Task: estimate the r2SCAN+rVV10 result for PdGe (space group P4/nmm).
Answer: E_form -0.4 eV/atom

Q: What does GGA-PBEsol give for Mg₂NaRbAs₂ (space group P4mm)?
A: The E_form is -0.6 eV/atom.

Q: What does rVV10 give for PdTeO₃ (space group P2₁/m)?
A: The E_form is -0.9 eV/atom.

Q: What does SOGGA11 give for V₄C₂PS (space group P6̄m2)?
A: The E_form is -0.9 eV/atom.

Q: What does SCAN+rVV10 give for Sn₂Ru₂ZrHf (space group P4̄m2)?
A: The E_form is -0.5 eV/atom.

Task: estimate the r²SCAN result for RbLi₂PSe₂S₂ (space group Fmm2).
Answer: E_form -1.0 eV/atom

Task: estimate the r²SCAN result for Al₅CuY (space group P4/mmm).
Answer: E_form -0.3 eV/atom

Q: What does HSE give for YInSc₂N₄ (space group Cmmm) (remark: doubtful: it includes the strain energy of another functional's geometry)?
A: The E_form is -1.4 eV/atom.

Task: estimate the HSE result for InGa2AlAs4 (space group I-4) (remark: doubtful: it includes the strain energy of another functional's geometry).
Answer: E_form -0.5 eV/atom

Q: What does GGA-PBEsol give for KBO₂ (potassium metaborate) (space group I4̄2d)?
A: The E_form is -2.1 eV/atom.
Experimentally, KBO2 (R-3c) has a formation enthalpy of -994.96 kJ/mol (298 K).

Q: What does r²SCAN give for FeCo2In4 (space group I4/mmm) (remark: doubtful)?
A: The E_form is 0.2 eV/atom.

Task: estimate the SevenNet-0 (machine-learned potential) result for InAu₅F₈ (space group I4̄m2).
Answer: E_form -1.0 eV/atom

Q: What does r2SCAN+D3(BJ) give for Re₃S₃SeTe₂ (space group Cm)?
A: The E_form is -0.2 eV/atom.

Q: What does r²SCAN give for TiCu₃S₂Te₂ (space group Cmm2)?
A: The E_form is -0.6 eV/atom.

Task: estimate the AM05 result for AlNb₂TaB₈ (space group P6/mmm).
Answer: E_form -0.6 eV/atom

Q: What does PET-OMat-S (machine-learned potential) give for PbNiCa (space group P4/nmm)?
A: The E_form is -0.3 eV/atom.